Simulation summary

[LAK + Landauer transport] Ni at the symmetric Σ9 (114)[1-10] tilt GB in Mo (bcc), substituted for Mo, areal solute concentration 1.19 atoms/nm² (remark: the same calculation in r2SCAN missed its lab check on pure metals' clean boundaries): ΔRA relative to the clean boundary = -0.034 fΩ m², specific resistance (resistance × area) = 0.922 fΩ m², average electron reflection coefficient = 52.2 %, conductance per area from the Landauer formula = 0.5662 ×10¹⁵ S/m²